DFT results

formula; symmetry; functional; remark; E_f [eV atom⁻¹]
Li3BaSr2P3; R32; PBEsol+D3(BJ); doubtful: it includes the strain energy of another functional's geometry; -0.9
Mg2NF; I41/amd; DFT-HSE06; doubtful: it includes the strain energy of another functional's geometry; -1.9
HfCr2N; P4/nmm; OFR2; -; -0.9
Y2ZrScSn4; Cm; MS-B86bl; -; -0.7
CoPS; Pmn21; DFT-r2SCAN; -; -0.6
BaAgN2; P4/mmm; WC; -; 0.3
NaBTiO4; I-4; SCAN; -; -2.8
Zr2NiPb; P21/m; DFT-HSE06; -; -0.3
SrGa2SiN4; I-42m; PET-MAD-S 1.6 (machine-learned potential); -; -0.8
Ti2MoGa2; C2/m; DFT-HSE06; doubtful: it relaxed to a cell whose proportions differ from the given one's by over 8%; -0.3
Ga2AlPSb2; Imm2; DFT-r2SCAN; -; -0.3
Ti3CrN4; Pm-3m; MACE-MPA-0 (machine-learned potential); -; -1.4